Crystal, Case, Functional, Remark, Arrhenius E_a for molecular desorption at 250 °C [eV], Decadic logarithm of the molecular desorption rate constant in s⁻¹ at 150 °C, Decadic logarithm of the molecular desorption rate constant in s⁻¹ at 250 °C, Decadic logarithm of the molecular desorption rate constant in s⁻¹ at 350 °C, Decadic logarithm of the molecular desorption rate constant in s⁻¹ at 450 °C
clean W(110) surface, "H2O adsorbed on a full inhibitor layer of trimethoxy(phenyl)silane (bound by SiPh(OMe)3 → SiC9H13O3* + ½ H2; 1.3 per nm²), 1.48 nm² surface unit cell", transition-state theory on optB88-vdW//r²SCAN+rVV10, r2SCAN+rVV10 missed its lab check on layers' densities and losses; includes a rearrangement of the surface; some of the layer's molecules broke further as it was packed, 0.74, 7.4, 9.2, 10.3, 11.1